Calculated properties

Compound  Symmetry  Case  Functional  Result
CdGa2O4  P-42m  -  TASK  electron effective mass m* 0.33 m_e
Al<sub>3</sub>PAs<sub>2</sub>  I-4m2, no. 119  at 2 GPa  mBJ  theoretical E<sub>g</sub> 2.16 eV